Computed values

r2SCAN ΔSCF on r2SCAN+rVV10 geometries run on (101) surface of α-cristobalite SiO₂ with a single-silanol density of 4.9 nm⁻², O atom (in C8H21HfN2O2; bonded to H and C; accepting 2 H bonds from O, donating an H bond to O) of the adsorbed product of the step O-Hf(NEtMe)3* + glycol → O-Hf(NEtMe)2(OCH2CH2OH)* + HNEtMe (earlier: Hf(NEtMe)4 binds at O-H and loses NEtMe as HNEtMe), coverage 0.61 per nm² (remark: its lab check passed, but had no case like this; the product may have lower forms) finished: O 1s XPS binding energy referred to the vacuum level of the surface before adsorption and calibrated to a single measured peak = 539.10 eV, O 1s relative binding energy (substrate line set to zero) = 1.13 eV, initial-state contribution to the O 1s core-level shift relative to the substrate peak = 1.00 eV, relaxation contribution to the O 1s chemical shift with respect to the substrate peak = 0.13 eV
rev-vdW-DF2 with spin-orbit coupling run on 5-layer stack of BN in Ab Ca Ab Ba Ac stacking, sites lettered from the bottom, anions in capitals (remark: not checked against measurements) finished: site-averaged electrostatic potential difference φ_2 − φ_1 (layers indexed bottom to top) = -103.1 mV, site-averaged electrostatic potential difference φ_3 − φ_2 (layers indexed bottom to top) = 136.0 mV, site-averaged electrostatic potential difference φ_4 − φ_3 (layers indexed bottom to top) = 5.2 mV, site-averaged electrostatic potential difference φ_5 − φ_4 (layers indexed bottom to top) = 105.1 mV
transition-state theory on r2SCAN+rVV10 run on non-crystalline Al₂O₃ with 7.2 surface OH groups per square nanometer, reaction Mo(C6H6)2 → Mo(C6H6)* + C6H6 at a full inhibitor layer of acetylacetone (enol) (bound by Hacac + OH* → C5H7O2* + H2O; 3.6 per nm²), 1.11 nm² cell, gas at 10 Pa (remark: not checked against measurements; a higher saddle may lie on the way; a structure isn't fully relaxed; from a constrained structure, not a true saddle; one patch of a glass that a learned potential made; the slab has a lower form; with estimated vibrations) finished: log10 of the net turnover frequency in s⁻¹ at 150 °C, neglecting competing reactions = -47.7, log10 of the net turnover frequency in s⁻¹ at 250 °C, neglecting competing reactions = -38.4, log10 of the net turnover frequency in s⁻¹ at 350 °C, neglecting competing reactions = -32.1
r2SCAN+rVV10 run on (Mg, Zr)-codoped w-AlN with Mg on 8.33% and Zr on 8.33% of cation sites, (0001) film at 0% biaxial strain, one quasi-random Al40Mg4Zr4N48 cell finished: effective number of nearest neighbors of N = 3.9, mean N bond length = 1.915 Å
PBEsol on rescaled r2SCAN geometries run on niobium disilicide (P6₂22), isolated 0.37 nm thick (101̄0) slab, 5 atomic layers, both faces Si-terminated and cut 0.66 Å above the next Si layer, 300 K, current along [0001] (remark: not checked against measurements) finished: width-normalized ballistic conductance = 1.56 G₀/nm, ballistic Landauer conductance per cross-sectional area G/A = 0.327 ×10¹⁵ S/m², ballistic conductance per unit area normalised by its bulk value = 0.931, conductivity ratio σ/σ_bulk assuming equal, constant relaxation times = 0.888
scalar-relativistic r2SCAN run on single gas-phase pair of neutral Cd and Bi atoms, lowest electronic state found, classical scattering by the repulsive part of the potential, by centre-of-mass energy (remark: not checked against measurements) finished: transport cross section at 100 eV = 5.89 Å², transport cross section at 300 eV = 3.91 Å², transport cross section at 1000 eV = 2.26 Å², transport cross section at 3000 eV = 1.27 Å²
r2SCAN+rVV10//rev-vdW-DF2 run on the reaction CH3CH(CH3)OH* → CH3C(CH3)OH* + H* on W(110) (remark: the same calculation in rev-vdW-DF2 missed its lab check) finished: reaction barrier measured from the adsorbed reactant = 0.83 eV, transition-state energy relative to the gas-phase reactant = -0.38 eV
rev-vdW-DF2 run on SiCl₂I(a) → SiClI(a) + Cl(a) step on the C49-TiSi₂(021) slab terminated by Si (bulk cell with a < c < b) (remark: the barrier may be far too high, as the path may not begin at the reactant's lowest pose) finished: TS Si···Cl distance (bond cleavage) = 2.72 Å, modulus of the imaginary harmonic frequency of the transition structure on a rigid slab = 14 cm-1, total net Bader charge of the adsorbed species in the TS geometry = -0.77 e, zero-point vibrational energy correction to the forward reaction barrier = -0.01 eV
r2SCAN+rVV10 run on Au_6/(2×2)-O/Ru(0001) (θ_O = 0.25 ML, O at hcp sites), lowest form found, unreacted with the surface (remark: this method missed its lab check; a larger cell may hold a lower, longer shape; the slab's magnetism may be an artefact) finished: cluster binding energy per atom vs. separated adatoms on the surface (positive = bound) = 0.22 eV, detachment energy of one atom to an isolated adatom = 0.34 eV, formation energy per atom relative to the bulk metal = 0.38 eV, E_b/n relative to isolated gas-phase atoms (positive = bound) = 3.44 eV, fragmentation energy into adsorbed clusters of 4 and 2 atoms = 0.41 eV, fragmentation energy into adsorbed clusters of 3 and 3 atoms = 0.43 eV
ωB97X-D3(BJ) run on gaseous Ta(NEtMe)2⁺, triplet, rearranged, cation of: bis(ethylmethylamido)tantalum (remark: a ground state's spin is unsure) finished: Hirshfeld charge of the tantalum atom = 0.58 e, Hirshfeld atomic spin population of tantalum = 1.80
rev-vdW-DF2 run on c-CH₂CHCHCHCHCHCHCH/Cu(111) finished: net atoms-in-molecules (AIM) charge of the adsorbate = -0.41 e, work function shift on adsorption at 1 adsorbate per 0.9 nm² = -1.05 eV, highest adsorbate normal-mode frequency (harmonic approximation) = 3032 cm-1
r2SCAN with half a core hole run on a-InGaZnO₄ (cooling rate 270 K/ps), mean spectrum of 8 random O atoms, defect-free, quenched sample 1, 1 eV broadening, energy scale calibrated to ZnO's measured peak (remark: such values missed their lab check; a learned potential made the glass) finished: onset energy of the oxygen K-edge NEXAFS spectrum at the 0.25 Mb level = 531.96 eV, centre of gravity of the oxygen K-edge X-ray absorption spectrum over 528–548 eV = 538.74 eV, X-ray energy at which the O K-edge absorption has its only peak = 537.0 eV
r2SCAN+rVV10//rev-vdW-DF2 run on CCHCHCHCHC on the (110) surface of molybdenum (remark: the same calculation in rev-vdW-DF2 missed its lab check) finished: formation energy w.r.t. CH₄(g) + H₂(g) = 5.14 eV
r2SCAN on r2SCAN+rVV10 geometries run on free-standing Hf₀.₅Zr₀.₅O₂ slab (parent phase: antipolar orthorhombic Pbca, orientation: (001), cation layers: 6), indexed on a 10.0 × 5.2 × 5.1 Å cell, Hf and Zr in alternate planes, bare (remark: not checked against measurements) finished: surface energy (mean of both faces) = 1.88 J/m², energy measured from that of the bulk P21/c monoclinic structure = 554.5 meV per cation, ΔE_bulk of the parent phase relative to the m-phase (P21/c) = 41.3 meV per cation, abs(E_vac(top face) − E_vac(bottom face)) = 0.00 eV
r²SCAN run on germanium (Fd3̄m), B dopant on the Ge lattice site at the Shockley partial with 30° between its line and Burgers vector, Burgers vector 1/6⟨112⟩, line along ⟨110⟩, glide plane (111), core structure: glide set, with its core atoms paired along the line, one defect per 16.1 Å of line (remark: this method missed its lab check in Si) finished: defect–dislocation binding energy at E_F = E_V + 0.09 eV, positive for attraction = 0.24 eV, defect–dislocation binding energy at E_F = E_V + 0.23 eV, positive for attraction = 0.24 eV
LAK run on YCu₂Sn₂ (P4/nmm), r2SCAN structure finished: Sharvin conductance per unit area through the (001) plane = 0.383 ×10¹⁵ S/m², Sharvin conductance per unit area through the (100) plane = 0.492 ×10¹⁵ S/m², Sharvin conductance per unit area through the (110) plane = 0.471 ×10¹⁵ S/m², Sharvin conductance per unit area through the (101) plane = 0.491 ×10¹⁵ S/m², Sharvin conductance per unit area through the (111) plane = 0.470 ×10¹⁵ S/m²
RPBE run on Al₈Mo₃ (C2/m), substitutional Mo on the Al sublattice paired with a single Al vacancy, cell with β = 101° (remark: the same calculation in r2SCAN missed its lab check on diffusion in compounds; a lower path may exist; the path runs obliquely to this direction) finished: migration energy E_m (∥ c) = 2.31 eV, activation enthalpy for diffusion parallel to c, ΔH_f + ΔH_m, at stoichiometry and 300 °C = 4.66 eV, diffusion barrier along [001] with the lowest metastable state along the pathway as the energy zero = 1.86 eV
r2SCAN+rVV10//rev-vdW-DF2 run on SiH₃SiH₂* on Si-terminated CoSi₂(111) precovered by CO* at 3.6 nm⁻², 1.12 nm² cell (remark: the same calculation in rev-vdW-DF2 missed its lab check on clean surfaces; a bond is so stretched that an adsorbate may be little more than its pieces) finished: adsorption energy relative to that on the clean surface (positive = destabilized) = 0.95 eV
HSE06 ΔSCF on r2SCAN+rVV10 geometries run on H-terminated Si(100)-(2×1) (one H per dimer atom), surface Si atom (bonded to 3 Si, and to Mg of the adsorbate; 0.1 Å above the adsorbate-free surface's top heavy atom) beside the adsorbed product of the step Si-H* + MgCp2 → Si-Mg(C5H5)* + CpH, coverage 0.85 per nm² (remark: its lab check passed, but had no case like this; the product may have lower forms) finished: Si 2p3/2 XPS binding energy referred to the vacuum level of the surface before adsorption and calibrated to a single measured peak = 103.66 eV, Si 2p3/2 relative binding energy (substrate line set to zero) = -0.25 eV
r²SCAN run on In-Ga-Zn oxide (amorphous, 5:1:6 metal atomic ratio), Zn atom (bonded to 4 O; 2.20 Å from the defect) at an O vacancy holding one H (charge +1; as H on metal; the missing O was bonded to 2 In and 2 Zn; nearest metals Zn at 2.0 Å, In at 2.2 Å, Zn at 2.2 Å, In at 2.3 Å and Ga at 3.7 Å) (remark: not checked against measurements; a learned potential made the glass; without the cell's charged background, about 0.2 eV higher per unit of positive charge; with the core hole its sign may differ) finished: initial-state ΔBE(Zn 1s) vs. the Zn mean in the defect-free film = 0.26 eV, defect-induced initial-state shift in the Zn 1s binding energy of the same atom = 0.02 eV
r2SCAN-D4//ωB97X-D3(BJ) run on the gas-phase dissociative electron attachment e⁻ + CuCp(OH2) → Cu(OH2) + Cp⁻ (remark: not checked against measurements) finished: thermochemical reaction threshold ΔE(0 K) = 1.24 eV
r²SCAN run on HfSiO4 (I41/amd), vacancy of Si next to interstitial H, charge -3, C1 but nearly Cs symmetry, local vibrational mode: the only one, mainly a stretch of O-H finished: Δω_harm (H→D at the defect) = -931.3 cm-1, harmonic frequency ratio r = ω(H)/ω(D) for deuterium substitution of the defect's hydrogen = 1.373, Δω_harm (¹⁶O → ¹⁸O at an O site 0.98 Å from the defect H) = -11.3 cm-1
HSE06 run on HfO2 (P42/nmc), interstitial Ta (remark: a lower state may be missing; spin-orbit coupling matters here, and is left out; less sure for a partly filled d or f shell; the host's gap may be too narrow; this method missed its lab check) finished: (+3/+1) thermodynamic transition level above the valence band edge = 3.98 eV, (+3/+1) thermodynamic transition level below the conduction band edge = 2.33 eV
binary-encounter-Bethe (BEB) theory on Hartree-Fock orbitals with an ωB97M-V threshold run on gaseous IrCp(cod), name: (1,5-cyclooctadiene)(cyclopentadienyl)iridium (remark: not checked against measurements; Hartree-Fock's electronic state may differ from DFT's) finished: peak total electron-impact ionisation cross-section = 36.3 Å², E(σ_max) for electron-impact ionization = 74 eV